Calculations on GaSbO$_{4}$ in C2/m with TASK yield a calculated energy gap of 2.99 eV.
Calculations on VO$_{2}$ in Pbca with r²SCAN yield a calculated energy gap of 0.00 eV. In the lab, VO2 (monoclinic) shows a band gap of 0.7 eV (semiconducting phase below 67 C).